Simulation summary

Task: estimate the r²SCAN+rVV10//rev-vdW-DF2 result for the decomposition of surface-bound SiCl<sub>2</sub>OH to surface-bound SiCl<sub>2</sub> and OH on silicon-terminated tetragonal MoSi<sub>2</sub>(112) (remark: the same calculation in rev-vdW-DF2 missed its lab check).
Answer: reaction barrier measured from the adsorbed reactant 0.14 eV

Q: What does RPBE//rev-vdW-DF2 give for IrCl(CO)* → IrCl* + CO* on Ir(111)?
A: The reaction barrier measured from the adsorbed reactant is 0.18 eV.

Q: What does r²SCAN+rVV10//rev-vdW-DF2 give for cyclo[CH<sub>2</sub>CH<sub>2</sub>CH<sub>2</sub>CHCH]* → cyclo[CH<sub>2</sub>CH<sub>2</sub>CHCHCH]* + H* on Al/Co-terminated CoAl(110) (remark: the same calculation in rev-vdW-DF2 missed its lab check; the slab's lower magnetic state isn't used)?
A: The reaction barrier measured from the adsorbed reactant is 0.50 eV and the transition-state energy referenced to the vapour-phase reactant is -1.15 eV.

Task: estimate the r²SCAN+rVV10//rev-vdW-DF2 result for cyclo[CCHCHCHCHCH](ads) → cyclo[CCCHCHCHCH](ads) + H(ads) over Al-terminated RuAl (100) (remark: the same calculation in rev-vdW-DF2 missed its lab check).
Answer: reaction barrier measured from the adsorbed reactant 1.30 eV

Q: What does rev-vdW-DF2 give for the MoO(a) → Mo(a) + O(a) dissociation step on the Mo(111) facet (remark: this method missed its lab check)?
A: The reaction barrier measured from the adsorbed reactant is 0.90 eV.

Task: estimate the RPBE//rev-vdW-DF2 result for the cleavage of adsorbed CHCHC into adsorbed CHCC and one H adatom on the Si-terminated (021) face of TiSi<sub>2</sub> in the C49 structure (lattice constants ordered a < c < b) (remark: a much lower path may exist).
Answer: reaction barrier measured from the adsorbed reactant 1.63 eV

Task: estimate the optB88-vdW//rev-vdW-DF2 result for the reaction TiCp(NH)Cl2* → Ti(HCl)CpNCl* on N/Ti-terminated TiN(100) (remark: the same calculation in rev-vdW-DF2 missed its lab check; only an estimate, as no saddle converged; the top lies below the separated reactants or products).
Answer: reaction barrier measured from the adsorbed reactant 2.38 eV

Q: What does RPBE//rev-vdW-DF2 give for cyclo[C(CH<sub>2</sub>)CCHCHCH]* → cyclo[C(CH<sub>2</sub>)CCCHCH]* + H* on the Sc/Si-terminated ScSi(010) surface (axes c < a < b)?
A: The reaction barrier measured from the adsorbed reactant is 1.66 eV.

Task: estimate the RPBE//rev-vdW-DF2 result for the reaction cyclo[CCCHCHCHCH]* → cyclo[CCCCHCHCH]* + H* on Si-terminated tetragonal WSi2(112) (remark: a much lower path may exist).
Answer: reaction barrier measured from the adsorbed reactant 1.60 eV

Task: estimate the rev-vdW-DF2 result for Ru(CH<sub>2</sub>CHCH)_ads → Ru_ads + CH<sub>2</sub>CHCH_ads on ruthenium (0001) (remark: this method missed its lab check).
Answer: reaction barrier measured from the adsorbed reactant 0.24 eV

Q: What does RPBE//rev-vdW-DF2 give for the reaction Co(CH3CH(CH3)NC(CH2)NCH(CH3)CH3)(iPr-amd)* → Co(iPr-amd)* + CH3CH(CH3)NC(CH2)NCH(CH3)CH3* on Si-terminated CoSi2(111) (iPr-amd: N,N'-diisopropylacetamidinate)?
A: The reaction barrier measured from the adsorbed reactant is 0.45 eV.

Task: estimate the r²SCAN+rVV10//rev-vdW-DF2 result for loss of one F atom from adsorbed MoF<sub>4</sub> to the surface, forming MoF<sub>3</sub>* and F*, on Si-terminated Mo<sub>5</sub>Si<sub>3</sub>(110) (remark: the same calculation in rev-vdW-DF2 missed its lab check; the saddle is mainly another motion than the bond's breaking; further bonds break past the saddle).
Answer: reaction barrier measured from the adsorbed reactant 0.06 eV

Task: estimate the rev-vdW-DF2 result for CHCHCH* → C<sub>2</sub>H<sub>2</sub>* + CH* on Ni(111) (remark: this method missed its lab check; the saddle has no imaginary mode on a rigid slab; the barrier may be too low, as DFT didn't follow the whole path).
Answer: reaction barrier measured from the adsorbed reactant 0.75 eV

Task: estimate the r²SCAN+rVV10//rev-vdW-DF2 result for the dissociation of adsorbed HI into adsorbed H and I on the Ru/Si-terminated (110) surface of CsCl-type RuSi (remark: the same calculation in rev-vdW-DF2 missed its lab check; the saddle is mainly another motion than the bond's breaking).
Answer: reaction barrier measured from the adsorbed reactant 0.06 eV and transition-state energy referenced to the vapour-phase reactant -0.59 eV

Task: estimate the rev-vdW-DF2 result for CH<sub>3</sub>NH<sub>2</sub>(ads) → CH<sub>3</sub>(ads) + NH<sub>2</sub>(ads) on Mo<sub>3</sub>Si(110) with Si termination (remark: this method missed its lab check).
Answer: reaction barrier measured from the adsorbed reactant 2.12 eV and transition-state energy referenced to the vapour-phase reactant 0.83 eV

Q: What does optB88-vdW//rev-vdW-DF2 give for SiH<sub>3</sub>OCH<sub>3</sub>(ads) → CH<sub>3</sub>O(ads) + SiH<sub>3</sub>(ads) on NbSi<sub>2</sub>(10-12) with Si termination (remark: the same calculation in rev-vdW-DF2 missed its lab check; the barrier may be too low, as DFT didn't follow the whole path)?
A: The reaction barrier measured from the adsorbed reactant is 0.23 eV and the transition-state energy referenced to the vapour-phase reactant is -0.77 eV.